CaFeTi(PO4)3 in R3c
functional: r2SCAN+U
Vzz at the Ca nucleus: -5.21 ×10²¹ V/m²
η of the EFG at Ca: 0.00
size of the Ca NMR quadrupolar coupling CQ: 5.14 MHz
highest Ca NQR frequency: 1.10 MHz
Vzz at the Fe nucleus: 1.28 ×10²¹ V/m²
η of the EFG at Fe: 0.00